DD-r²SCAN predicts that the C interstitial in beta-gallium sesquioxide in C2/m, #12 (μ_tot(q = -1) = 1 μB, μ_tot(q = -2) = 0 μB) (remark: such values missed their lab check) has a reorganisation energy λ for q = -1, starting at the q = -2 equilibrium geometry of 1.26 eV, a S_HR in charge state -1, from the geometry of charge state -2 of 26, an effective vibrational energy ħΩ of the charge -1 state along the -1/-2 configuration coordinate of 43 meV, a reorganisation energy λ for q = -2, starting at the q = -1 equilibrium geometry of 1.36 eV, a S_HR in charge state -2, from the geometry of charge state -1 of 26 and an effective vibrational energy ħΩ of the charge -2 state along the -1/-2 configuration coordinate of 48 meV.

transition-state theory on ωB97M-V//r²SCAN+rVV10 predicts that the reaction O-H* + AlMe2(OiPr) → O-AlMe2* + iPrOH (AlMe2(OiPr) = isopropoxodimethylaluminium) at a full inhibitor layer of acetic acid (bound by AcOH + OH* → C2H3O2* + H2O; 5.4 per nm²) on a-Al₂O₃ with a surface OH coverage of 7.2 per nm² (surface cell area 1.11 nm², p = 10 Pa) (remark: not checked against measurements; one patch of a glass that a learned potential made; the reference layer relaxed to a lower form; the slab has a lower form; with estimated vibrations) has a log10 of net reaction events per site per second at 150 °C, disregarding competing reactions of -14.4, a log10 of net reaction events per site per second at 250 °C, disregarding competing reactions of -12.7 and a log10 of net reaction events per site per second at 350 °C, disregarding competing reactions of -11.5.

PBE0-D3(BJ) on r²SCAN+rVV10 geometries gives the reaction Si-O + HF → Si-F + H-O of one molecule with one Si-O bond in densified form of amorphous SiO₂ (single 1.65 Å bond picked for low TS energy, attacked Si 4-fold coordinated by O, leaving O 2-fold coordinated by Si, bond angle at that O 123°) (remark: the same calculation in r2SCAN+rVV10 missed its lab check on reaction energies; the glass is a bond-switching model) a ΔE_rxn (vs. free molecule + empty glass, negative = favourable) of -1.13 eV.

rev-vdW-DF2 gives the Langmuir–Hinshelwood step EtCp_ad + O_ad → cyclo[C(CH₂CH₃)CCHCHCH]_ad + OH_ad on Ru(101̄5) (remark: this method missed its lab check) a barrier height from the separately adsorbed reactants of 1.52 eV.

RPBE on r²SCAN geometries gives interstitial Ge in amorphous Ti₃₇Al₂₇C₃₆ (geometry-optimized from the largest cavities, site average) (remark: not checked against measurements; a learned potential made the glass) a solution energy relative to bulk Ge of 0.52 eV.

binary-encounter-Bethe (BEB) theory on Hartree-Fock orbitals with an ωB97M-V threshold predicts that gaseous GaMe(NH3) (name: ammine(methyl)gallium) (remark: not checked against measurements) has a maximum total electron-impact ionization cross section of 10.1 Å² and an electron kinetic energy at the ionisation cross-section peak (E_peak) of 68 eV.

scalar-relativistic r²SCAN predicts that a free pair of neutral calcium and barium atoms (spin-polarized (unrestricted), lowest state found) has a ⟨S^2⟩ at 0.7 Å separation of 2.01, a ⟨S^2⟩ at 0.8 Å separation of 2.00, a ⟨S^2⟩ at 0.9 Å separation of 2.00, a ⟨S^2⟩ at 1 Å separation of 6.01, a ⟨S^2⟩ at 1.1 Å separation of 6.02 and a ⟨S^2⟩ at 1.2 Å separation of 6.05.

r²SCAN-D4//ωB97X-D3(BJ) predicts that gaseous TaCl2(OEt)⁻ (doublet, anion of: dichloro(ethoxo)tantalum) has an electronic energy difference E(quartet) − E(doublet) of 0.12 eV.